Simulation summary

[PBEsol on r2SCAN+rVV10 geometries] Pca2_1 HfO₂ (001) slab in vacuum (6 cation layers), polar axis along c, 1×2 supercell (52 Å²) with 2 OH⁻ adsorbed on the positive surface and 2 H⁺ on the negative surface, 2 Nd substituting for Hf and 1 oxygen vacancy, dopants in the outermost cation layer of the negative polar surface (remark: the same calculation in r2SCAN+rVV10 missed its lab check; the doped film is only metastable with the dopants in the middle): segregation energy from the film's middle (negative if favorable) = -0.532 eV per Nd
[r2SCAN] amorphous 5:1:3 indium-gallium-zinc oxide, O atom (neighbours Zn at 1.98 Å (which has 4 O), In at 2.18 Å (5 O), In at 2.23 Å (6 O), In at 2.29 Å (5 O); 2.73 Å from the defect) at an O vacancy holding one H (charge 0; as H on metal; the missing O was bonded to 2 In, 1 Ga and 1 Zn; nearest metals In at 2.0 Å, In at 2.0 Å, In at 2.6 Å, In at 3.3 Å and Ga at 3.5 Å) (remark: not checked against measurements; a learned potential made the glass; the structure isn't a minimum in HSE06; it may ionize in a larger cell; this form is never the stable one in HSE06): oxygen-17 isotropic hyperfine coupling (HFC) = -102 MHz, ¹⁷O hyperfine principal value (smallest in magnitude) = -93.0 MHz, ¹⁷O hyperfine tensor eigenvalue of second-largest magnitude = -93.0 MHz, largest-magnitude ¹⁷O A-tensor principal component = -122 MHz
[scalar-relativistic r2SCAN] isolated neutral Sc–Os atom pair, state: lowest found, energy reference: free atoms (remark: not checked against measurements): V(r = 0.7 Å) = 653.6 eV, V(r = 0.8 Å) = 375.6 eV, V(r = 0.9 Å) = 219.2 eV
[ωB97X-D3(BJ)] gaseous Ta(NtBu)(OH)3⁻, doublet, anion of: (tert-butylimido)trihydroxotantalum (remark: the ion is at best metastable): Ta Hirshfeld charge = 0.48 e, net charge on the tert-butylimido ligand from Hirshfeld population analysis = -0.56 e, Hirshfeld charge of the least positive hydroxo (OH) ligand = -0.33 e, most positive Hirshfeld fragment charge of a hydroxo (OH) ligand = -0.27 e, unpaired spin population on tantalum from Hirshfeld analysis = 0.81, Hirshfeld spin population of the tert-butylimido group = 0.03